Computed values

Ga3P2As (space group P3m1) by QSGW → computed E_g^dir 2.575 eV